According to r²SCAN, Th2CuC2 (space group I4/mmm) has an unscreened intraband plasma energy of 3.72 eV, a lowest principal unscreened plasma frequency of 3.58 eV, an energy of the lowest plasmon mode of 14.39 eV, a solar absorptance αs (opaque) of 57 %, a T_vis of a 10 nm film of 34 % and a hyperbolic bandwidth of 0.00 eV.